Compound  Space group  Case  Method  Remark  Energy of formation [eV]
Cr2 Mn1 V1  F-43m  neutral manganese monovacancy (v_Mn), 32-atom cell, from the pure elements  DFT-r2SCAN  doubtful  3.65
NaLi2Sb  Fm-3m  neutral Na-on-Li antisite, 32-atom cell, from the pure elements  DFT-r2SCAN  -  0.54
Mg1 Pb2 Se3  P-3m1  neutral magnesium monovacancy (VMg), 48-atom cell, from the pure elements  DFT (LDA)  doubtful: it includes the strain energy of another functional's geometry  3.64
ordered ZnSe0.5Te0.5  R3m  neutral antisite tellurium on the zinc sublattice (TeZn) (next to 3 Se and 1 Te), 28-atom cell, from the pure elements  DFT-PBEsol  -  2.82
Cd1 Mg1 S3 Zn1  Cm  neutral antisite magnesium on the cadmium sublattice (MgCd), 36-atom cell, from the pure elements  DFT-r2SCAN  -  -1.66
Fe1 In2 Y6  P-62m  neutral yttrium monovacancy (VY) (14-fold site), 27-atom cell, from the pure elements  DFT-HSE06  doubtful: it includes the strain energy of another functional's geometry  1.21
Zn3PBrI2  Pm  neutral I vacancy (3-fold site), 28-atom cell, from the pure elements  DFT-HSE06  -  3.03
O6 Ru1 Ti2 V1  R3  neutral titanium monovacancy (v_Ti) (site 2 of 2), 40-atom cell, from the pure elements  DFT-r2SCAN  -  3.44
Cd7ZnSeTe7  R3m  neutral Te-on-Cd antisite (site 3 of 7), 48-atom cell, from the pure elements  r²SCAN+SOC  doubtful: it includes the strain energy of another functional's geometry  2.52
MgLa2Y  P4mm  neutral La-on-Mg antisite, 32-atom cell, from the pure elements  DFT-r2SCAN  -  0.63
I5 Li2 Mn1  Cm  neutral iodine monovacancy (VI) (site 1 of 4), 32-atom cell, from the pure elements  DFT-PBEsol  -  0.91
ordered Hf0.75Zr0.25O2  Amm2  neutral oxygen monovacancy (VO) (site 1 of 6), 24-atom cell, from the pure elements  DFT-r2SCAN  -  6.54
Fe13 Ga9  C2/m  neutral iron monovacancy (VFe) (site 4 of 6), 44-atom cell, Fe-rich  DFT-PBEsol  -  1.12
Ga1 Pt12 Sn3  P4/mmm  neutral antisite tin on the platinum sublattice (SnPt) (site 2 of 5), 32-atom cell, from the pure elements  DFT-PBEsol  -  2.44
Al3 Ni1 Pt1  P3m1  neutral aluminum monovacancy (VAl) (site 6 of 9), 45-atom cell, from the pure elements  DFT-PBEsol  -  2.76
Cu1 La1 Sr1 Te3  P-1  neutral antisite lanthanum on the strontium sublattice (LaSr), 36-atom cell, from the pure elements  DFT-HSE06  doubtful: it includes the strain energy of another functional's geometry  0.21